Computed values

La4VOSe6 (P63mc) by r2SCAN and PBEsol+U -> low-frequency dielectric constant 22
Cu2ZnSnSe2S2 (Fmm2) by r2SCAN meta-GGA (remark: without LO-TO splitting) -> ω_max(Γ) 316 cm⁻¹
HfZrSeS5 (Pm) by r2SCAN+rVV10 and r2SCAN -> wavenumber of the most intense Raman band 415 cm⁻¹, area percentage of the strongest Raman peak 51, Raman efficiency of the strongest peak 13000 ×10⁻⁹ per cm per sr, total Raman scattering efficiency 25000 ×10⁻⁹ per cm per sr, ⟨ε∞⟩ 7.37
Cu2HgSnS4 (Pmn21) by r2SCAN meta-GGA -> centroid of the phonon DOS 179 cm⁻¹, Debye temperature θD from the average phonon frequency 343 K, largest gap in the phonon spectrum 74 cm⁻¹, zero-point energy (ZPE) 33.2 meV atom⁻¹, constant-volume specific heat capacity at 298 K 0.321 J/g·K